crystal	space group	system	functional	remark	result	experiment
InSnPS6	R3	-	LAK	-	mean electron effective mass 0.23 electron masses	-
Tl2SnF2Cl4	C2/m	-	RS-DDH	-	calculated band gap 4.88 eV	-
As2Te5	C2/m	-1% isotropic strain within the (100) plane	r²SCAN+D3(BJ)	-	lattice constant a 13.99 Å; lattice constant b 3.969 Å; lattice constant c 9.400 Å; density 5.893 g/cm³; mean distance to the nearest neighbour 2.713 Å; shortest distance from Te to its first shell of neighbours 2.665 Å	-
B2 MnPd	Pm-3m	-2% isotropic strain within the (111) plane	DFT (r2SCAN)	not the ground state; doubtful	mean Fermi velocity 5.585 10⁵ m/s	-
Sn3Si4C5	P3m1	-	DFT (r2SCAN)	-	volume 15.6 Å³ per atom	-
TlRbLi2TeSe	Pm	+1.5% isotropic strain within the (001) plane	DFT (PBEsol)	-	mean electron effective mass 0.44 electron masses	-
Li2ZnGeS4	Fmm2	-	GW (G₀W₀@HSE06)	-	calculated band gap 4.29 eV	Li2ZnGeS4 (α, orthorhombic): band gap 4.07 eV
Ca2LuCo7P3	I-4m2	-	DFT (PBEsol)	-	bulk modulus 144 GPa	-
Sr2PtNiO6	R-3	-	DFT (r2SCAN)	-	formation energy -1.74 eV per atom	-
BiSb5S2Te7	Cm	-	HSE06+D3(BJ)	-	calculated smallest direct gap 0.486 eV	-
Pt3S4	C2/m	-	hybrid DFT (HSE06)	-	density of states within about 0.2 eV of the Fermi level 0.312 states/eV per atom	-
TlPbGeO3F	P-6m2	at 10 gigapascals	TM	-	volume 16.9 Å³ per atom	-
Cd3MgS2Se2	Cmmm	uniaxial [010] strain of +1%, laterally clamped	SOGGA11	-	calculated smallest direct gap 0.275 eV	-
Tl2SCl4Br2	I4/mmm	-	hybrid DFT (HSE06)	-	volume 28.7 Å³ per atom	-
PtTi	P4/mmm	-	hybrid DFT (HSE06)	doubtful: it includes the strain energy of another functional's geometry	formation energy -0.99 eV per atom	-
Ru4Si3Ge	R3	-	hybrid DFT (HSE06)	-	volume 13.2 Å³ per atom	-
ThBi	Pm-3m	-	optB86b-vdW	-	elastic constant C44 35.82 GPa; Poisson's ratio (Hill average) 0.330; longitudinal speed of sound in a polycrystal 3.138 km/s; transverse speed of sound in a polycrystal 1.580 km/s; elastic Debye temperature 169.8 K	-
rock-salt KBr	Fm-3m	+1.5% uniaxial strain along [111]	DD-RSH-CAM	-	calculated smallest direct gap 7.611 eV	unstrained KBr (Fm-3m): band gap 7.6 eV
C10H6Br2N2O4	P-1	-	rVV10	-	calculated smallest direct gap 1.240 eV	-
AgY3As2Te2	P-4m2	-	optPBE-vdW	-	hole mass (harmonic mean over directions) 0.880 m_e	-
NbMn3Pd12	P4/mmm	-	DFT (PBEsol)	-	density of states within about 0.4 eV of the Fermi level 0.771 states/eV per atom; spin polarisation near the Fermi level 16.40 %; largest spin moment on one atom 3.877 μB	-
Ni5Si	Cmmm	FM state	DFT (PBEsol)	-	density of states within about 0.4 eV of the Fermi level 1.186 states/eV per atom; spin polarisation near the Fermi level -7.94 %; largest spin moment on one atom 0.093 μB	-
ordered MoSn0.5Ge0.5	R3m	-	optB88-vdW	-	density of states within about 0.2 eV of the Fermi level 0.826 states/eV per atom; mean Fermi velocity 3.529 10⁵ m/s	-
SnS2	-	two-dimensional crystal, -2.4% in-plane biaxial strain	GLLB-SC	-	calculated band gap 2.77 eV	-
Co3Ag6Sn2Bi	P3m1	-	PET-OMat-S (machine-learned potential)	without LO-TO splitting	highest zone-center phonon frequency 248 cm⁻¹	-
MgGe2	I4/mmm	-	DFT (LDA)	-	formation energy 0.03 eV per atom	-
HgTa2O6	P42/mnm	-	DFT (PBEsol)	-	formation energy -2.32 eV per atom	-
C4H10N4O2	P-1	-	HSE06+D3	-	calculated smallest direct gap 6.570 eV	-
CoPtNi2Si4	I4mm	-2.4% isotropic strain within the (001) plane	DFT (PBEsol)	-	density of states within about 0.2 eV of the Fermi level 0.338 states/eV per atom; energy relative to the unstrained cell 13.84 meV/atom; mean in-plane stress, positive in tension -8.118 GPa	-
Sr2Mn4PbSi3	Amm2	-	DFT (PBEsol)	-	formation energy -0.20 eV per atom	-
ZrNbMo2S8	P-6m2	-	DFT (r2SCAN)	-	density of states within about 0.4 eV of the Fermi level 0.274 states/eV per atom	-
Ba2Ag4CuGe3	P-4m2	+0.5% isotropic strain within the (001) plane	PET-OMAD-S (machine-learned potential)	-	volume 21.9 Å³ per atom	-